{"formula": "niobium germanide (Nb3Ge2)", "sg": "P4/mbm", "xc": "r2SCAN meta-GGA", "formation energy from the elements [eV per atom]": -0.49}
{"formula": "Ge(SeO3)2", "sg": "P2_1/c", "xc": "HSE06 hybrid DFT", "highest principal lattice thermal conductivity at 300 K from the Peierls–Boltzmann equation with the HSE06 hybrid functional [W/(m K)]": 13.20}
{"formula": "Nd(HCO2)(SO4)·H2O", "sg": "P4_1", "xc": "r2SCAN, static, by perturbation theory", "largest static nonlinear optical coefficient d for parallel polarisations [pm/V]": 1.07, "powder-averaged static SHG coefficient [pm/V]": 0.705}
{"formula": "chalcopyrite ZnSiAs2", "xc": "AMSET without the carriers' screening of phonons (r2SCAN's bands fitted to HSE06's, with spin-orbit coupling)", "ratio of POP to total scattering rate for electrons in the pristine crystal at T = 600 K [%]": 90, "AMSET n-type PF_best/PF_worst at 600 K and the optimal doping for the best axis": 1.2, "maximum n-type power factor along the best axis at 600 K (AMSET) [μW/(cm K²)]": 74.7, "n-type electrical conductivity from AMSET at a carrier density of 10¹⁹ cm⁻³ and T = 600 K [S/cm]": 198, "μn from AMSET at 600 K and 10¹⁹ electrons/cm³ [cm²/(V s)]": 124}
{"formula": "ZnAlSbTe", "sg": "Pmn2_1", "xc": "r2SCAN+rVV10", "formation energy from the elements [eV per atom]": -0.38}
{"formula": "intermetallic Li2BaPb3", "sg": "P6/mmm", "case": "gap: HSE06, wavelength: 248, period: 100, width: 30, height: 150", "xc": "Meep, on PBEsol", "wire-grid extinction ratio (ER) at λ = 248 nm [dB]": 17.7, "wire-grid transmission for the passed polarisation at 248 nm [%]": 46}
{"formula": "MgGeAs2", "sg": "I-42d", "xc": "HSE06 hybrid DFT", "minimum vertical separation between the two lowest conduction bands near the CBM (HSE06, up to 5 eV) [eV]": 0.22}
{"formula": "ScAlCO", "sg": "R-3m", "case": "temperature: 300", "xc": "Boltzmann equation in PET-MAD, on a structure that the potential relaxed and DFT didn't", "MLIP-BTE ⟨κ_lat⟩ at 300 K [W/(m K)]": 27.45, "MLIP-BTE lattice thermal conductivity κL in the best-conducting direction at 300 K [W/(m K)]": 32.90, "lattice thermal conductivity along the least conductive direction at 300 K (BTE, machine-learned potential) [W/(m K)]": 16.54, "highest-to-lowest directional ratio of lattice thermal conductivity κl at 300 K obtained by solving the BTE with a machine learning potential (MLP)": 1.99, "average isotopically pure lattice thermal conductivity at 300 K (BTE, machine-learning potential) [W/(m K)]": 27.48, "mean relative phonon linewidth at 300 K (BTE, machine-learning potential) [%]": 0.84}
{"formula": "V2Si2O7", "sg": "Fd-3m", "xc": "HSE06 hybrid DFT", "computed Eg (direct) [eV]": 3.66, "density [g/cm3]": 4.77, "decomposition energy ΔEd (compound minus competing phases) [meV atom⁻¹]": 107}
{"formula": "Na2Ca2Si5O13", "sg": "P-1", "xc": "Boltzmann equation in r2SCAN", "relative coherence contribution to the lattice thermal conductivity at 300 K (BTE, r2SCAN) [%]": 41.00, "κL,max/κL,min at 300 K (r2SCAN, BTE)": 1.54, "lowest principal lattice thermal conductivity at 300 K from the phonon Boltzmann equation with r2SCAN force constants [W/(m K)]": 1.33, "average phonon linewidth-to-frequency ratio at 300 K from the Boltzmann transport equation with r2SCAN [%]": 3.60, "κl,avg at T = 300 K (r²SCAN) [W/(m K)]": 1.77}
{"formula": "intermetallic Th6Mn23", "sg": "Fm-3m", "xc": "r2SCAN meta-GGA", "G [GPa]": 52, "Young's modulus E [GPa]": 125}
{"formula": "strontium silver scandium sulfide (Sr2Ag5ScS6)", "sg": "C2/m", "xc": "r2SCAN meta-GGA", "density [g/cm3]": 5.26, "decomposition energy ΔEd (compound minus competing phases) [meV atom⁻¹]": 20, "E_coh [eV per atom]": 3.99}
{"formula": "mercury zinc telluride (Hg3ZnTe4)", "sg": "I-42m", "xc": "HSE06 hybrid DFT", "computed band gap [eV]": 0.47}
{"formula": "tin vanadium oxide (SnVO4)", "sg": "I4_1md", "case": "temperature: 300", "xc": "r2SCAN+U", "remark": "without scattering by spins", "maximum directional κL at 300 K from the r2SCAN+U phonon Boltzmann transport equation [W/(m K)]": 4.99, "κl,avg (300 K, isotopically pure, BTE, r²SCAN+U) [W/(m K)]": 4.84, "BTE-calculated LTC along the a axis at 300 K using r2SCAN+U [W/(m K)]": 4.73, "κ_lat,b (300 K, BTE, r²SCAN+U) [W/(m K)]": 4.73, "κL along c at 300 K (r2SCAN+U, phonon BTE) [W/(m K)]": 4.99}
{"formula": "strontium tin sulfide (SrSnS3)", "sg": "Pnma", "xc": "HSE06+D3", "formation energy from the elements [eV per atom]": -1.35}
{"formula": "BaBS3", "sg": "P21/c", "xc": "Meep, on r2SCAN+rVV10 with the gap of HSE06", "zone efficiency of a planar lens at 532 nm [%]": 35.7}